crystal & symmetry & method & volume [Å³/atom] \\
\hline
ScTaO4 & Cmc21 & DFT (PBE) & 13.1 \\
Pb2HgSe3 & Immm, #71 & PET-OMat-S (machine-learned potential) & 28.2 \\